Calculated properties

We ran r2SCAN+SOC on Cd_Ga in TlSe-type In0.5Ga0.5Te (1 in 8) (remark: doubtful: it includes the strain energy of another functional's geometry) and found that its substitution energy is 0.17 eV.
We ran LDA on the Ir-Rh-Ti-Al compound Ir6Rh6TiAl3 (Fmm2) and found that its density of states within about 0.4 eV of the Fermi energy is 0.905 states/eV per atom.